Calculated properties

| Formula | System | Method | Remark | Total electron-impact ionization cross section at 50 eV [Å²] | Total electron-impact ionization cross section at 70 eV [Å²] | Total electron-impact ionization cross section at 100 eV [Å²] | Total electron-impact ionization cross section at 200 eV [Å²] | Total electron-impact ionization cross section at 500 eV [Å²] | Total electron-impact ionization cross section at 1000 eV [Å²] |
|---|---|---|---|---|---|---|---|---|---|
| gaseous Ir(iPr-amd)(CO)2 | name: dicarbonyl(N,N'-diisopropylacetamidinato)iridium | binary-encounter-Bethe (BEB) theory on G0W0 levels//ωB97X-D3(BJ) | not checked against measurements | 37.8 | 40.2 | 39.4 | 31.7 | 18.8 | 11.4 |
| gaseous Al(iBu)2 | name: diisobutylaluminium | binary-encounter-Bethe (BEB) theory on G0W0 levels//ωB97X-D3(BJ) | not checked against measurements | 26.9 | 27.9 | 26.6 | 20.5 | 11.8 | 7.05 |
| gaseous SiH | name: silylidyne radical | binary-encounter-Bethe (BEB) theory on G0W0 levels//ωB97X-D3(BJ) | not checked against measurements | 4.90 | 4.66 | 4.14 | 2.89 | 1.54 | 0.896 |
| gaseous SiPh(OMe)2 | name: dimethoxo(phenyl)silicon | binary-encounter-Bethe (BEB) theory on G0W0 levels//ωB97X-D3(BJ) | not checked against measurements | 25.5 | 27.0 | 26.3 | 20.9 | 12.3 | 7.44 |
| gaseous Si(NH2)(NMe2)2 | name: amidobis(dimethylamido)silicon | binary-encounter-Bethe (BEB) theory on G0W0 levels//ωB97X-D3(BJ) | not checked against measurements | 22.9 | 24.0 | 23.2 | 18.2 | 10.6 | 6.37 |
| gaseous Al(EtCp)Me | name: (ethylcyclopentadienyl)(methyl)aluminium | binary-encounter-Bethe (BEB) theory on G0W0 levels//ωB97X-D3(BJ) | not checked against measurements | 24.1 | 24.9 | 23.7 | 18.3 | 10.5 | 6.30 |
| gaseous Ru(EtCp)(CO)2 | name: dicarbonyl(ethylcyclopentadienyl)ruthenium | binary-encounter-Bethe (BEB) theory on G0W0 levels//ωB97X-D3(BJ) | not checked against measurements | 28.0 | 29.8 | 29.3 | 23.7 | 14.1 | 8.62 |
| gaseous Co(CO)(NO)(NMe3) | name: carbonyl(nitrosyl)(trimethylamine)cobalt | binary-encounter-Bethe (BEB) theory on G0W0 levels//ωB97X-D3(BJ) | not checked against measurements; spin-contaminated | 19.8 | 21.7 | 22.0 | 18.7 | 11.8 | 7.38 |
| gaseous Ir(Me-amd)(cod) | name: (1,5-cyclooctadiene)(N,N'-dimethylacetamidinato)iridium | binary-encounter-Bethe (BEB) theory on G0W0 levels//ωB97X-D3(BJ) | not checked against measurements | 46.3 | 48.1 | 46.3 | 36.3 | 21.1 | 12.7 |
| gaseous HfHF2 | name: difluorohydridohafnium | binary-encounter-Bethe (BEB) theory on G0W0 levels//ωB97X-D3(BJ) | not checked against measurements | 6.58 | 7.16 | 7.22 | 6.14 | 3.85 | 2.41 |
| gaseous BMe(NMe3) | name: methyl(trimethylamine)boron | binary-encounter-Bethe (BEB) theory on G0W0 levels//ωB97X-D3(BJ) | not checked against measurements | 17.5 | 18.1 | 17.3 | 13.4 | 7.71 | 4.64 |
| gaseous Si(NSi2H6) | name: (disilylamido)silicon | binary-encounter-Bethe (BEB) theory on G0W0 levels//ωB97X-D3(BJ) | not checked against measurements | 14.6 | 14.6 | 13.6 | 10.1 | 5.60 | 3.32 |
| gaseous P(OH)2 | name: dihydroxophosphorus | binary-encounter-Bethe (BEB) theory on G0W0 levels//ωB97X-D3(BJ) | not checked against measurements | 6.85 | 7.37 | 7.31 | 5.98 | 3.60 | 2.20 |
| gaseous Rh(NH3) | name: amminerhodium | binary-encounter-Bethe (BEB) theory on G0W0 levels//ωB97X-D3(BJ) | not checked against measurements | 13.9 | 14.1 | 13.5 | 10.6 | 6.25 | 3.79 |
| gaseous Te(vinyl)2 | name: divinyltellurium | binary-encounter-Bethe (BEB) theory on G0W0 levels//ωB97X-D3(BJ) | not checked against measurements | 15.9 | 16.2 | 15.2 | 11.5 | 6.51 | 3.89 |
| gaseous VBr | name: vanadium monobromide | binary-encounter-Bethe (BEB) theory on Hartree-Fock orbitals with an ωB97M-V threshold | not checked against measurements; its ionization threshold is unsure | 9.96 | 9.88 | 9.24 | 7.09 | 4.13 | 2.50 |